Computed values

Compound  Space group  System  Method  Remark  Result
tetragonal Hf2CuAu  P4mm  (100) surface plane, outermost layer a half-occupied layer of HfCu, subsurface HfAu  r2SCAN meta-GGA  -  outward relaxation of surface Cu atoms relative to the slab center -0.23 angstrom; outward relaxation of surface Hf atoms relative to the slab center -0.22 angstrom
monoclinic Bi4As3S  Pm  (10-1) surface plane, outermost layer 2 Bi, subsurface AsS  r2SCAN+rVV10  -  vacuum work function 3.99 eV
beta-Si3N4  -  (C(Si) + Va(N)) complex  HSE06 hybrid DFT  C_Si–v_N can rearrange into a lower defect; shallow levels aren't counted  max. stable charge state 3 e
Ca6NbO8  Fm-3m  -  r2SCAN meta-GGA  -  formation enthalpy -3.14 eV per atom
tetragonal CaMg3SiN4  I41/a  point defect Al(Si)  r2SCAN with HSE06 band edges  further charges may be stable  ZPL (e⁻ capture at q = 0) 2.90 eV; E_rel (e⁻ capture at q = 0) 0.63 eV; mean energy of the phonons coupled to electron capture by a center of charge 0 64 meV; lower bound on the HR factor for electron capture at charge 0 9.8; classical barrier for nonradiative electron capture in the 0 charge state 2.04 eV; peak emission energy Eem for electron capture at charge 0 (if radiative) 2.27 eV
orthorhombic BaLaCuTe3  Pnma  (101) surface plane, outermost layer Cu, subsurface Te and Te  r2SCAN+rVV10  -  E_surf 0.52 J/m²
monoclinic ordered GeTe0.75Se0.25  P2/c  (010) surface plane, outermost layer 2 Te, subsurface 2 Ge, from the bulk band edges  r2SCAN+rVV10  -  ionisation energy 4.40 eV
Ag3InGa2Se6  I-4  (105) surface, ending in Se over Ga, Se and InSe, from the bulk band edges  r2SCAN+rVV10  -  ionisation energy 5.67 eV
α-Al2O3  R-3c  point defect Cr(Al)  r2SCAN with HSE06 band edges  further charges may be stable  (+2/+1) level relative to the valence band maximum 0.86 eV; (+2/+1) level's depth below the conduction band minimum 7.23 eV; (+1/0) level relative to the valence band maximum 1.97 eV; (+1/0) level's depth below the conduction band minimum 6.12 eV; (0/-1) level relative to the valence band maximum 6.40 eV; (0/-1) level's depth below the conduction band minimum 1.70 eV
Sc2O3  -  oxygen vacancy diffusion, bixbyite, doubly positive  CCSD(T) embedded in RPA+  not checked against measurements  single-hop diffusion barrier at the second-shortest hop distance of 2.74 Å 1.31 eV
rhombohedral HgCdTeSe  R3m  point defect Va(Hg)  r2SCAN+rVV10 with HSE06 band edges  further charges may be stable  (0/-2) level relative to the valence band maximum 0.15 eV; (0/-2) level's depth below the conduction band minimum 0.25 eV
2H-YCuO2  P63/mmc  interstitial O, in the growth that favours it most  r2SCAN with HSE06 band edges  further charges may be stable  defect formation energy at the valence band maximum (q = 0) 0.50 eV; defect formation energy at the valence band maximum (q = -1) 2.26 eV; defect formation energy at the valence band maximum (q = -2) 4.71 eV
orthorhombic Sr3Pd  Cmcm  -  r2SCAN+rVV10  -  first-neighbor distance r(Sr–Pd) 3.07 angstrom
Cr3Si-type Nb3Rh  -  (111) surface plane, outermost layer a half-occupied layer of Rh, subsurface 3 Nb  r2SCAN meta-GGA  -  direction-averaged surface stress (tensile positive) 2.7 N/m
rutile SnO2  P42/mnm  Ba on Sn's site  r2SCAN with HSE06 band edges  further charges may be stable  ZPL for capture of a valence-band hole (initial charge state -2) 1.88 eV; lattice reorganization energy λ (h⁺ capture, initial q = -2) 0.48 eV; avg. phonon energy (h⁺ capture at q = -2) 51 meV; Huang–Rhys factor (lower bound) for hole capture in the -2 charge state 9.4; classical nonradiative hole-trapping barrier (defect charge -2 before capture) 1.04 eV; luminescence peak if a centre of charge -2 captures a hole radiatively 1.41 eV
Sr2Zn2O2SeS  P3m1  F on O's site, site 1c at 2/3 1/3 0.94  r2SCAN with HSE06 band edges  further charges may be stable  (+1/-1) level relative to the valence band maximum 2.92 eV; (+1/-1) level's depth below the conduction band minimum 0.18 eV
InGa2As3  Cc  As on Ga's site, site 4a at 0.0 0.42 -0.0  r2SCAN+rVV10 with HSE06 band edges  -  number of unpaired electrons (q = +2) 0.00; number of unpaired electrons (q = +1) 1; number of unpaired electrons (q = 0) 0.00
cubic Ag3AsS4  P-43n  (100) surface plane, outermost layer a half-occupied layer of Ag, subsurface 2 S, from the bulk band edges  r2SCAN meta-GGA  -  electron affinity χ 4.78 eV
trigonal MnFeGe  P-3m1  neutral point defect Va(Mn), site 1b at 0 0 0.5, Mn-rich  r2SCAN meta-GGA  -  formation energy 0.66 eV
monoclinic CoFeTe4  P2/m  -  r2SCAN+rVV10  -  density of states at the Fermi energy including spin-orbit interaction 0.38 per eV per atom
orthorhombic MgAl2S4  Pnma  point defect Va(S), site 8d at 0.16 0.5 0.24, in the growth that favours it most  r2SCAN with HSE06 band edges  further charges may be stable  defect formation energy at the valence band maximum (q = +2) -2.85 eV; defect formation energy at the valence band maximum (q = +1) -0.45 eV; defect formation energy at the valence band maximum (q = 0) 1.89 eV; defect formation energy at the valence band maximum (q = -1) 5.77 eV; defect formation energy at the valence band maximum (q = -2) 10.07 eV
tetragonal C12H16AgBF4N4O2  P-4  (110) surface plane, outermost layer F, subsurface HF, AgB, F (out of HF) and N, from the bulk band edges  r2SCAN+rVV10  -  ionisation energy 7.76 eV
berlinite (AlPO4)  P3121  point defect Be(Al)  r2SCAN with HSE06 band edges  further charges may be stable  emission linewidth at 300 K for electron capture by the 0 charge state 0.95 eV
tetragonal PrTeCl  P4/nmm  (101) surface plane, outermost layer Te, subsurface Cl, from the bulk band edges  r2SCAN+rVV10  4f levels left out  electron affinity χ 5.06 eV
Y3Ni13B2  P6/mmm  neutral B vacancy, B-rich  r2SCAN meta-GGA  -  formation energy 1.52 eV
monoclinic Cu2SiS3  -  point defect N(S), site 4a at 0.39 0.08 0.14, in the growth that favours it most  r2SCAN with HSE06 band edges  -  defect formation energy at the valence band maximum (q = 0) 2.39 eV; defect formation energy at the valence band maximum (q = -1) 2.52 eV
tetragonal CuAlSnSe4  I-4  point defect Sn(Al), in the growth that favours it most  r2SCAN+rVV10 with HSE06 band edges  -  defect formation energy with EF halfway between the VBM and CBM 0.33 eV
triclinic MgSnF4  P-1  (001) surface plane, outermost layer Sn, subsurface 2 F, from the bulk band edges  HSE06 hybrid DFT  -  electron affinity χ 1.77 eV
orthorhombic La3BiSe6  Cmc21  (010) surface plane, outermost layer Bi, subsurface 3 Se and 3 La, from the bulk band edges  r2SCAN+rVV10  -  ionisation energy 5.88 eV
tetragonal Zn2OS  I-42d  point defect Va(O), in the growth that favours it most  r2SCAN with HSE06 band edges  further charges may be stable  defect formation energy with EF halfway between the VBM and CBM 0.95 eV
Cu3AsSe3S  Cm  (110) surface, ending in Se over Cu  r2SCAN meta-GGA  -  vacuum work function 5.51 eV
hexagonal Ca6GaN5  P63/mcm  point defect La(Ca), in the growth that favours it most  r2SCAN with HSE06 band edges  -  defect formation energy with EF halfway between the VBM and CBM -0.55 eV